Computed values

Calculations on a C atom (in C2H5; bonded to 3 H and C) of reacted GaEt3 (split into C4H10Ga (on Ru) and C2H5 (on Ru)) on Ru(0001), with a quarter layer of O in hcp hollows (2×2) (coverage 0.99 per nm²) with r2SCAN+rVV10 (remark: other products may be lower) yield a d<sub>min</sub>(C–H) of 1.09 angstrom, a maximum C–H bond length of 1.10 angstrom, a bonded C–C distance of 1.52 angstrom and a z coordinate relative to the highest non-hydrogen atom of the slab without adsorbate of 1.8 angstrom.

Calculations on a C atom (in C2H6Al; bonded to 3 H and Al; one of 2 alike) of the adsorbed product of the step O-H* + AlMe3 → O-AlMe2* + CH4 on hydroxylated α-Al<sub>2</sub>O<sub>3</sub>(0001) surface with 15.3 bridging OH groups per nm² (coverage = 0.73/nm2) with r2SCAN+rVV10 (remark: the product may have lower forms) yield a d<sub>min</sub>(C–H) of 1.09 angstrom, a maximum C–H bond length of 1.10 angstrom, a d(C–Al) of 1.98 angstrom and a z coordinate relative to the highest non-hydrogen atom of the slab without adsorbate of 2.7 angstrom.

With r2SCAN+rVV10, we obtain for a C atom (bonded to 3 H and C) of intact adsorbed BuSH on clean Cu(111) surface (coverage = 1.14/nm2) a d<sub>min</sub>(C–H) of 1.09 angstrom, a maximum C–H bond length of 1.10 angstrom, a bonded C–C distance of 1.52 angstrom and a z coordinate relative to the highest non-hydrogen atom of the slab without adsorbate of 3.6 angstrom.

Calculations on a C atom (in a molecule with no bond to the surface; bonded to 3 H and N; one of 2 alike) of intact adsorbed SiMe3(NMe2) on silanol-terminated SiO<sub>2</sub> (α-cristobalite, (101) face) with 4.9 single ≡Si–OH sites per nm² (coverage = 0.61/nm2) with r2SCAN+rVV10 yield a d<sub>min</sub>(C–H) of 1.09 angstrom, a maximum C–H bond length of 1.10 angstrom, a d(C–N) of 1.47 angstrom and a z coordinate relative to the highest non-hydrogen atom of the slab without adsorbate of 1.7 angstrom.

Calculations on a C atom (bonded to 3 H and N; one of 6 alike) of intact adsorbed ZrCp(NMe2)3 on amorphous HfO2 with 6.7 OH per nm² (coverage 0.84 per nm²) with r2SCAN+rVV10 (remark: one small patch, and a learned potential made the glass; a bond of the surface opens) yield a d<sub>min</sub>(C–H) of 1.09 angstrom, a maximum C–H bond length of 1.10 angstrom, a d(C–N) of 1.45 angstrom and a z coordinate relative to the highest non-hydrogen atom of the slab without adsorbate of 3.5 angstrom.

Calculations on a C atom (in CH3; bonded to 3 H, and to 3 Mo of the surface; one of 2 alike) of reacted InMe3 (split into CH3In (on Mo) and 2 × CH3 (on Mo)) on clean Mo(110) surface (coverage = 0.89/nm2) with r2SCAN+rVV10 (remark: other products may be lower) yield a d<sub>min</sub>(C–H) of 1.11 angstrom, a maximum C–H bond length of 1.12 angstrom, a smallest r(C–Mo) to a substrate atom of 2.29 angstrom, a distance from C to the farthest surface Mo atom bonded to it of 2.44 angstrom and a z coordinate relative to the highest non-hydrogen atom of the slab without adsorbate of 1.8 angstrom.

Calculations on a C atom (bonded to 3 H and N; one of 8 alike) of intact adsorbed Zr(NMe2)4 on 0.25 ML O(fcc)/Ir(111)-(2×2) (coverage = 0.98/nm2) with r2SCAN+rVV10 yield a d<sub>min</sub>(C–H) of 1.09 angstrom, a maximum C–H bond length of 1.10 angstrom, a d(C–N) of 1.48 angstrom and a z coordinate relative to the highest non-hydrogen atom of the slab without adsorbate of 1.7 angstrom.

With r2SCAN+rVV10, we obtain for a C atom (in CH3; bonded to 3 H, and to 3 W of the surface; one of 2 alike) of reacted AlMe3 (split into CH3Al (on W) and 2 × CH3 (on W)) on bare W(110) (coverage 0.88 per nm²) (remark: other products may be lower) a d<sub>min</sub>(C–H) of 1.11 angstrom, a maximum C–H bond length of 1.13 angstrom, a smallest r(C–W) to a substrate atom of 2.24 angstrom, a distance from C to the farthest surface W atom bonded to it of 2.47 angstrom and a z coordinate relative to the highest non-hydrogen atom of the slab without adsorbate of 1.7 angstrom.